GW (G₀W₀@PBE) run on Sc3BiO6 [R3], +1.5% strain applied along the [0001] axis finished: calculated electronic band gap = 4.18 eV